HSE gives Ca4BiTe2Br (Cccm) a computed band gap of 1.1 eV.
HSE gives a Se atom occupying a Br lattice site in Sr3AsClBr2 (P4/mmm) (1 in every 8 substituted) (remark: doubtful) a net spin moment of the cell of 0.001 μB and a largest spin moment on one atom of 0.000 μB.
HSE predicts that the (110) surface of La6Co2N (C2/m) (3.7 Å film) has a density of states within about 0.2 eV of the Fermi level of 0.728 states/eV per atom.
DFT-LDA gives MgZnCdS2Se (Cc) (remark: doubtful: it includes the strain energy of another functional's geometry) a formation energy of -0.9 eV per atom.